DFT results

Compound	System	Method	Remark	Stable charge state at the VBM of GaAs [e]	Stable defect charge state at EF = EC of GaAs [e]
As on Ga's site near the interface of Al2O3 on As-terminated GaAs(001)	8.1 Å into the GaAs from interface 2, the lower As-terminated (001) face of GaAs against Al2O3, at a site bonded to 4 As	DFT-HSE06	one site in one model; shallow levels aren't counted	2	0.00